Simulation summary

1. HfTiC2, (100) film, about 10 Å thick ({110} on the underlying cubic axes), with Cr for the outermost Ti: hybrid DFT (HSE06) net magnetic moment μ 0.16 μB per atom
2. WCr2 (space group Fd-3m), neutral Cr vacancy, 24-atom cell: DFT (PBEsol) avg. 1NN radial relaxation around the defect (+ outward, − inward) -0.128 angstrom, largest host-atom relaxation distance 0.133 angstrom